DFT results

| compound | case | theory | remark | NQCC C_Q for ¹⁷O [MHz] | EFG asymmetry parameter η |
|---|---|---|---|---|---|
| amorphous InGaZnO4 (cooled at 270 K/ps) | O atom (bonded to 2 In, 1 Ga and 1 Zn; 2.60 Å from the defect) at interstitial H (charge +1; as a hydroxyl; nearest metals In at 2.5 Å, Zn at 2.5 Å, Zn at 2.7 Å, Zn at 2.7 Å and In at 2.7 Å) | r2SCAN | such values missed their lab check; a learned potential made the glass | -1.26 | 0.19 |